According to r2SCAN, P solute at the (11-21)[1-100] symmetrical tilt grain boundary in hcp Ru (substitutional at a Ru site 1.9 Å from the GB plane, one solute per 0.84 nm²) (remark: this method missed its lab check) has a segregation energy relative to a substitutional site in bulk Ru (negative = favorable segregation) of -0.86 eV.